TASK on r2SCAN geometries predicts that GaAs (space group F-43m) doped with Hf to 1.4×10²¹ cm⁻³ (6.25% substitution of Ga) (periodic array of neutral dopants, at the undoped r2SCAN lattice, no spin-orbit coupling) (remark: not checked against measurements) has an rms electron–impurity matrix element times supercell volume at momentum transfer 1.11 Å⁻¹, 0.41 eV from the band edge of 71 eV Å³.
HSE gives B substituting for As in Al4Sb3As (P-43m) (an ordered alloy) (remark: not converged with the cell's size; spin-orbit coupling matters here, and is left out; may be too deep) an acceptor level (0/-) above Ev of 0.17 eV and an acceptor level (0/-) below Ec of 1.25 eV.
ωB97M-V/C-PCM//B3LYP-D4 predicts that NH2O⁻ attack on cluster-modeled low-k organosilicate (Si(OH)F2-CH3) in water with Si-C bond rupture (3 further explicit waters, etchant at 1 mol/L, associative path) (remark: this method missed its lab check; the change with temperature is unreliable) has a log10 of the pseudo-first-order Eyring rate constant per bond in s⁻¹ at 80 °C and 1 mol/L etchant of -6.5.
LAK on r2SCAN geometries gives an In atom (bonded to 6 O at 2.14 to 2.28 Å) in amorphous In-Ga-Zn oxide (In:Ga:Zn = 3:2:1) (defect-free, quenched sample 6) (remark: such values missed their lab check, which had only other elements; a learned potential made the glass) a ¹¹⁵In NMR quadrupolar coupling parameter C_Q of 158 MHz.
optB88-vdW//rev-vdW-DF2 gives the overall reaction MoF5 (g) + 5 Al(CH3)3 (g) → Mo (s) + 5 Al(CH3)2F (g) + 5/2 C2H6 (g) (remark: this method missed its lab check, putting depositions too far uphill) an electronic contribution to the reaction energy of -7.97 eV, a reaction free energy at 200 °C with each gas at 1 bar of -8.26 eV, a reaction free energy at 300 °C with each gas at 1 bar of -8.36 eV and a reaction free energy at 400 °C with each gas at 1 bar of -8.45 eV.
r2SCAN on r2SCAN+rVV10 geometries predicts that a surface Hf atom (bonded to 6 O, and to Cl of the adsorbate; 1.9 Å below the adsorbate-free surface's top heavy atom; one of 2 alike) beside intact adsorbed WCl6 on monoclinic HfO2(-111) hydroxylated to 2.3 bridged and 2.3 terminal OH groups/nm² (coverage 0.76 per nm²) (remark: at best metastable, as a reacted form is lower; a bond of the surface opens) has a ground-state partial charge on Hf from Bader analysis of 2.61 e, a Bader charge of Hf with the core hole (hole charge included) of 2.75 e and a CLS_max − CLS_min for Hf 4f7/2 over like atoms (initial state) of 0.32 eV.
r2SCAN+rVV10 gives the reaction 1/2 I2(g) → I(surface) on I-covered ZrN(100) at a coverage of 2.4 I atoms/nm², starting from the clean surface (0.84 nm² cell) (remark: not checked against measurements) a ΔEr averaged over coverage from 0 to this value of -2.70 eV and an interval-averaged reaction energy (coverage from 1.2/nm² to the current coverage) of -2.58 eV.
RPBE//rev-vdW-DF2 gives the elementary step CHCHCHCHC* → CHCHCHC* + CH* over Al/Cu-terminated η2-CuAl(001) with lattice axes ordered b < c < a (remark: not checked against measurements) a reaction energy with each species adsorbed separately of 0.55 eV.
ωB97M-V//ωB97X-D3(BJ) predicts that the gas-phase reaction Ru(C2H5)Cp(CO)2 + Si(NH2)4 → Ru(C2H5)(NH2)(CO)2 + Si(NH2)3(cyclo[CHCHCHCHCH]) (second reactant: a molecular model of an amino group; surface modeled: silicon nitride) (remark: not checked against measurements) has a ΔHr(T = 298 K) of 257.6 kJ mol⁻¹, a ΔGr at 1 bar and 100 °C of 241.8 kJ mol⁻¹, a ΔGr at 1 bar and 200 °C of 237.8 kJ mol⁻¹, a ΔGr at 1 bar and 300 °C of 233.8 kJ mol⁻¹ and a ΔGr at 1 bar and 400 °C of 229.8 kJ mol⁻¹.
r²SCAN predicts that an O atom (neighbours Zn at 1.99 Å (which has 4 O), Zn at 2.01 Å (4 O), Zn at 2.05 Å (4 O), In at 2.17 Å (5 O); 2.59 Å from the defect) at an O vacancy (charge +2; the missing O was bonded to 1 In and 3 Zn; nearest metals Zn at 1.9 Å, Zn at 2.3 Å, In at 2.3 Å, Zn at 2.6 Å and Zn at 2.9 Å) in amorphous ternary oxide containing indium and zinc in a mole ratio of 1 to 2 (remark: such values missed their lab check; a learned potential made the glass) has a ¹⁷O NMR quadrupolar coupling parameter C_Q of -2.32 MHz and an asymmetry parameter of the nuclear quadrupole interaction of 0.83.
r2SCAN+rVV10 predicts that the fluorinated (111) surface of bixbyite Y2O3 with 3.1 bridging F atoms per nm², following adsorption of 0.5 HF per nm² (1.94 nm² cell) has a ⟨q_Bader⟩ before modification, surface O sites taking up 1 added H of -1.46 e, a mean atoms-in-molecules (AIM) Bader charge after the modification for surface O having 1 added H in its coordination shell of -1.36 e, a mean d(O–Y) of intact back bonds, pre-modification, surface O receiving 1 added H of 2.209 Å and an average length of the unbroken O–Y back bonds after surface modification, for surface O atoms with 1 added H attached of 2.444 Å.
r²SCAN predicts that N on O's site next to a vacancy of O in β-Ga2O3 (C2/m) (on the O site with 3 Ga neighbours at a mean 1.91 Å and the O site with 4 Ga neighbours at a mean 2.01 Å, net spin 0 μB at charge +1 and 1 μB at charge 0, in a metastable form at charge +1) (remark: one charge is never the lowest (negative U); one vibration describes it poorly; the host also self-traps holes; such values missed their lab check) has a luminescence band width at 0 K for capture of a hole by the defect with charge 0 of 0.45 eV.
r2SCAN molecular dynamics gives the recoil ejection of SiCl2 from the surface of low-quartz SiO2(0001) slab, 9.7 geminal silanols per nm², after OH → Cl exchange at 6.3 per nm² (kick along the outward normal to the group SiCl2 as a whole, which has 2 Si-O bonds to the surface and whose Si lies 3.86 Å below the highest atom, 1.44 nm² cell at 0 K, one trajectory after a recoil of 27.9 eV, the departing fragment being the kicked atoms with any ligands that hung on them, less any that have broken away) a sum of the atomic-sphere magnetic moments of the departing fragment at 7.34 fs of 0.00 μ_B, a sum of the atomic-sphere magnetic moments of the departing fragment at 14.81 fs of 0.00 μ_B, a sum of the atomic-sphere magnetic moments of the departing fragment at 22.57 fs of 0.00 μ_B, a sum of the atomic-sphere magnetic moments of the departing fragment at 32.3 fs of 0.00 μ_B, a sum of the atomic-sphere magnetic moments of the departing fragment at 44.27 fs of 0.03 μ_B and a sum of the atomic-sphere magnetic moments of the departing fragment at 54.77 fs of 0.42 μ_B.
HSE predicts that an N dangling bond (backed by two Si) with added OH near the interface of Si4O5N2 on Si(001) (4.5 Å into the amorphous Si4O5N2 from interface 2) (remark: one site in one model; the site was built around H, so may be tight; a lower structure may be missing; not checked against measurements) has a passivation reaction energy (negative if exothermic) exchanging atoms with O2 molecules and H2 molecules at a Fermi level at mid-gap of Si of -1.53 eV and an energy of the passivation reaction consuming H2O and liberating 1/2 H2, for a Fermi level in the middle of the Si gap (negative values exothermic) of 1.08 eV.
r²SCAN gives rhodium impurity atoms dissolved in NbSi2 (niobium disilicide) (P6222) (rich limits set by the pure elements or spontaneous vacancies, ignoring other compounds) (remark: not checked against measurements) an equilibrium Ea for interstitial diffusion from the ground-state site, Nb-rich of 3.29 eV and an equilibrium Ea for interstitial diffusion from the ground-state site, Si-rich of 4.17 eV.
PW6B95-D3(BJ)//ωB97X-D3(BJ) gives the gas-phase silylation reaction WBr5 + SiH2Cl2 → W(SiHCl2)Br4 + HBr (remark: not checked against measurements; strong spin-orbit coupling is left out; an atom bridges the metal and another atom in the product) a ΔHr(T = 298 K) of 56.3 kJ mol⁻¹.
r2SCAN with semicore states gives an O atom (bonded to 3 In and 1 Ga at 1.88 to 2.56 Å) in amorphous ternary oxide containing indium and gallium in a mole ratio of 1 to 1 (defect-free, quenched sample 7) (remark: such values missed their lab check; a learned potential made the glass) a ¹⁷O NMR quadrupolar coupling parameter C_Q of 3.71 MHz.
transition-state theory on r2SCAN+rVV10 gives a lone Pd adatom at a step of Ir(100) whose edge runs along a close-packed row (remark: this method missed its lab check on barriers) a terrace hopping rate per path at 25 °C of 0.0021 s⁻¹, a terrace hopping rate per path at 100 °C of 2.3 s⁻¹, a terrace hopping rate per path at 250 °C of 6900 s⁻¹ and a terrace hopping rate per path at 400 °C of 580000 s⁻¹.
HSE predicts that a Si vacancy adjacent to substitutional Ga in diamond cubic silicon (in its lowest form at each charge) (remark: the spin is unsure) has an acceptor level (0/-) above Ev of 0.66 eV, a ∂(ε(0/-1) − E_VBM)/∂P of -1 meV/GPa and a d(EC − ET)/dp, 0/-1 level of -17 meV/GPa.
RPBE on rescaled rev-vdW-DF2 geometries gives carbon in-diffusion at the ferromagnetic nickel(111) surface (2.1 C atoms/nm², from its most stable site on the surface to that up to 2.15 Å deep) (remark: the same calculation in rev-vdW-DF2 missed its lab check) a ZPE-uncorrected overall barrier of 0.67 eV.
r2SCAN+rVV10//rev-vdW-DF2 predicts that *Co(CH2CHCH2)(CO)3 decomposition to *Co(CH2CHCH2)(CO)2 + *CO over the Si-terminated (111) facet of CoSi2 already covered by 6.1 I adatoms per nm² (1.49 nm² cell) (remark: the same calculation in rev-vdW-DF2 missed its lab check on clean surfaces' barriers; the barrier may be far too high, as the path may not begin at the reactant's lowest pose; the layer rearranges into a higher form than its reference, and a lower one may exist; the search may have missed a lower arrangement of the layer; no saddle was found on the path) has an activation energy along the proposed path, from the adsorbed reactant of 0.30 eV and a maximum energy along the proposed reaction path, relative to the gas-phase reactant of -0.21 eV.
HSE gives oxygen vacancy near the a-Y2O3/a-SiO2 interface (2.7 Å into the amorphous Y2O3 from interface 1, at a site bonded to 4 Y) (remark: one site in one model; a metastable level; the glass itself may hold the carrier; the defect moves or rebonds away from this site; a nearby site is lower; a lower state of another sort isn't counted; a lower structure may be missing; this method missed its lab check; includes rebonding) a vertical trap level ET − EV(a-Y2O3) for charge +1 → +2 of 1.79 eV and a configuration coordinate displacement ΔQ for the +2/+1 transition of 17.5 amu^½ Å.
harmonic transition-state theory on r2SCAN+rVV10//rev-vdW-DF2 predicts that the reaction Ti(N(CH3)2)3(Cp)* → Ti(cyclo[CCHCHCHCH])(N(CH3)2)3* + H* on Si-terminated C54-TiSi2(111) precovered with 13.2 H per nm² (1.82 nm² cell) (remark: the same calculation in rev-vdW-DF2 missed its lab check on clean surfaces' barriers; the surface itself rearranges; the layer rearranges into a lower form than its reference; the layer has a lower arrangement that the search missed; counts from the reactant's rearranged layer; the top may be too high, as its layer is in a higher form than the reactant's; the search may have missed a lower arrangement of the layer; may include a further rebuilding of the surface; may be too fast, as any rise to the separated fragments isn't counted) has a log₁₀ of the forward rate constant kf (s⁻¹) at 200 °C of -0.8, a log₁₀ of the forward rate constant kf (s⁻¹) at 300 °C of 1.1 and a log₁₀ of the forward rate constant kf (s⁻¹) at 400 °C of 2.3.
GGA-PBEsol gives zinc segregated at the Cu(111)∥Al-terminated wz-AlN(0001) coincidence interface (one solute atom per 0.72 nm², matched at 13:9 surface cells, rotated by 13.9°, AlN strained by -2.2% and -2.2%) (remark: the same calculation in r2SCAN missed its lab check; an idealized interface, with no sites tried inside the AlN; the conductor would break within itself first) a Rice-Wang embrittlement energy per solute atom, signed negative for embrittlers and positive for cohesion enhancers, solute ending up on the Cu fracture surface of -0.24 eV.
RPBE on r2SCAN geometries predicts that Pd migration by the vacancy mechanism in Ni3Si (Pm-3m) (on Ni's site, paired with a vacancy of Ni) (remark: the same calculation in r2SCAN missed its lab check; an upper bound) has an activation energy of diffusion at a fixed vacancy concentration of 0.87 eV.
HSE06 (relaxed in HSE06) + transition-state theory with r2SCAN prefactors gives interstitial hydrogen in amorphous gallium zinc oxide (Ga:Zn = 2:1) (168-atom sample no. 7) (remark: a learned potential made the glass; the activation energy is too high, to judge by measurements) a log10 diffusion coefficient (cm²/s) of the defect with charge +1 at T = 100 °C of -15.6, a log10 diffusion coefficient (cm²/s) of the defect with charge +1 at T = 200 °C of -12.9, a log10 diffusion coefficient (cm²/s) of the defect with charge +1 at T = 300 °C of -11.1 and a log10 diffusion coefficient (cm²/s) of the defect with charge +1 at T = 400 °C of -9.8.
harmonic transition-state theory on optB88-vdW//rev-vdW-DF2 predicts that the reaction CHCHCCHCHCHC* → CCHCHCHC* + C2H2* on Pt(111) (remark: the same calculation in rev-vdW-DF2 missed its lab check on barriers) has a log₁₀ of the forward rate constant kf (s⁻¹) at 200 °C of 0.7, a log₁₀ of the forward rate constant kf (s⁻¹) at 300 °C of 3.1, a log₁₀ of the forward rate constant kf (s⁻¹) at 400 °C of 4.7 and a base-10 logarithm of the per-site reverse rate constant in s⁻¹ at 300 °C and unit coverages of 0.3.
HSE06 on r2SCAN+rVV10 geometries gives wurtzite AlN with Ga on 16.7% of the cation sites and Lu on 16.7% of the cation sites (stress-free, one quasi-random Al32Ga8Lu8N48 cell, uniform polarization reversal through the layered hexagonal structure) a theoretical bandgap energy (at the transition state) of 3.40 eV.
harmonic transition-state theory on r2SCAN+rVV10//rev-vdW-DF2 gives the reaction AlI2* + NiCl2* → AlClI2* + NiCl* on the Al-terminated Ni2Al3(10-11) surface (remark: the same calculation in rev-vdW-DF2 missed its lab check on barriers; close to its periodic image, so may depend on the cell's size; the barrier may be far too high, as the top wasn't joined to the reactant; no saddle, as the path falls straight to the products) a log10 k_fwd (s⁻¹ per site, unit coverages) at 200 °C of 6.5, a log10 k_fwd (s⁻¹ per site, unit coverages) at 300 °C of 7.5, a log10 k_fwd (s⁻¹ per site, unit coverages) at 400 °C of 8.2 and a base-10 logarithm of the per-site reverse rate constant in s⁻¹ at 300 °C and unit coverages of 4.9.
DD-r2SCAN predicts that Ge substituting for Hf in HfSiO4 (hafnium silicate) (I41/amd) (net spin 0 μB at charge 0 and 1 μB at charge -1) (remark: one charge is never the lowest (negative U); such values missed their lab check) has a PL band width W(0 K) for electron capture by the 0 state of 0.70 eV and a luminescence band width at 0 K for capture of a hole by the defect with charge -1 of 0.58 eV.
PBEsol + dilute-defect thermodynamics gives an added Zr atom in Zr3Al (Pm-3m) (having taken the site of one Al, which it pushed off) (remark: not checked against measurements; a host atom left its site as it relaxed) an effective E_f of the defect in stoichiometric material at low T of 4.46 eV.
r2SCAN on r2SCAN+rVV10 geometries predicts that a surface Ta atom (bonded to 10 Ta, and to 3 C of the adsorbate; 0.1 Å below the adsorbate-free surface's top heavy atom) beside reacted hexafluorobutadiene (split into 4 × F (on Ta) and C4F2 (on Ta)) on bare Ta(110) (coverage 0.81 per nm²) (remark: other products may be lower) has a ground-state partial charge on Ta from Bader analysis of 0.48 e and a Bader charge of Ta with the core hole (hole charge included) of -0.23 e.